Computed values

* Cl-terminated Si(100)-(2×1), one Cl per dimer atom, etch step (*Si)GeCl3 + *Si-Cl → *Si-*Si + GeCl4(g), where the two that stay were already bonded before the step (GeCl4 leaving, with a neighbour's Cl; once the site has reacted with 2 Cl2; Ge in place of the reacting Si atom), 1.18 nm² cell: HSE06-D3(BJ)//r²SCAN+rVV10 (remark: not checked against measurements; includes the strain of a crowded layer) reaction energy with products at infinite separation, best site found -0.05 eV, surface reaction energy before product desorption -0.27 eV
* bare, unpassivated amorphous InGaZnO4, C atom (bonded to 3 H and Ga; C-Ga 1.95 Å) of intact adsorbed GaMe3, coverage 0.86 per nm²: HSE06 ΔSCF on r²SCAN+rVV10 geometries (remark: its lab check passed, but had no case like this; one small patch, and a learned potential made the glass; at best metastable, as a reacted form is lower) binding energy E_b of the carbon 1s level with respect to the vacuum level of the surface without adsorbates (calibrated to one measured line) 289.10 eV
* amorphous In-Zn oxide (In:Zn = 1:1), O atom (of a hydroxyl; neighbours Zn at 1.97 Å (which has 4 O), Zn at 2.06 Å (4 O), Zn at 2.46 Å (5 O); H at 1.024 Å; 1.02 Å from the defect) at interstitial H (charge +1; as a hydroxyl; nearest metals Zn at 2.2 Å, Zn at 2.3 Å, In at 2.4 Å, Zn at 2.8 Å and In at 2.9 Å): r²SCAN with half a core hole (remark: such values missed their lab check; a learned potential made the glass) O K-edge XAS onset shift vs. the same atom in the defect-free structure 1.37 eV, shift of the intensity-weighted mean energy of the O K-edge absorption vs. the same atom with the defect absent 1.42 eV
* bare Co(0001), tetrakis(dimethylamido)hafnium adsorbed on a full inhibitor layer of (dimethylamino)trimethylsilane (bound by SiMe3(NMe2) → SiC5H14N* + ½ H2; 2.0 per nm²), 1.47 nm² cell: transition-state theory on rev-vdW-DF2//r²SCAN+rVV10 (remark: not checked against measurements; with estimated vibrations) log10(k_des/s⁻¹) for molecular desorption at 150 °C 11.8
* MgO (Fm-3m), B on Mg's site, neutral, 1 unpaired electron, B relaxed off the site, 1e20 defects/cm³: r²SCAN + T-matrix and Boltzmann transport (remark: this method missed its lab check; leaves out scattering by the defect's spin or reorientation) 200 K lattice thermal conductivity 60.5 W m-1 K-1, 400 K lattice thermal conductivity 30.8 W m-1 K-1, 600 K lattice thermal conductivity 20.6 W m-1 K-1
* CH3C(O)CC(CH3)O* dissociation to CH3C(O)CC(CH2)O* + H* at the (211) surface of iridium: RPBE//rev-vdW-DF2 (remark: the barrier may be too low, as DFT didn't follow the whole path) transition-state energy relative to the adsorbed reactant 1.15 eV
* gaseous Zn(OMe)2, name: dimethoxozinc: ωB97X-D3(BJ) distance from central Zn to ligand O 1.765 Å, ∠O–Zn–O 175 °
* a-InGaO (In:Ga = 1:5), O atom (neighbours Ga at 1.83 Å (which has 4 O), Ga at 1.85 Å (4 O), Ga at 1.98 Å (5 O)), defect-free, quenched sample 1: HSE06 ΔSCF on r²SCAN geometries (remark: not checked against measurements; a learned potential made the glass) O 1s XPS binding energy shift vs. the mean over O atoms in the defect-free film 0.80 eV
* dissociative electron attachment to gas-phase NH2Cl yielding NHCl⁻ + H: r²SCAN-D4//ωB97X-D3(BJ) (remark: not checked against measurements) thermodynamic energy threshold E_thr at 0 K 2.59 eV
* an adlayer of atomic F on N-terminated ε-TaN(10-11), 1.12 nm² cell: rev-vdW-DF2 (remark: not checked against measurements; the surface itself rearranges; may be far too high, as forms that rebuild the surface were set aside) average formation energy per adsorbate at a coverage of 17.9 nm⁻², relative to gas-phase F2 -3.83 eV
* fluorinated bixbyite In2O3(111) at a coverage of 10.1 F atoms nm⁻²: r²SCAN ΔSCF on r²SCAN+rVV10 geometries (remark: its lab check passed, but had no case like this; one of several forms of this termination; its calibration, in a metal, may not carry over) In 3d5/2 core ionization energy at an interior site around 5 Å deep (from the vacuum level, calibrated to one experimental peak) 450.53 eV
* α-quartz SiO2(0001) slab with a geminal hydroxyl coverage of 9.7 OH/nm², ordered monolayer of the aminosilane C16H34F3NSi (O-H* + R-SiMe2(NMe2) → O-SiMe2R* + HNMe2, R = 12,12,12-trifluorododecyl), 1.95 molecules per nm², 2 per cell: rev-vdW-DF2 total number of gauche linkages in the tails 0 per cell, average number of bonds formed with the substrate 1 per molecule, mean d(Si_mol–O_surf) 1.71 Å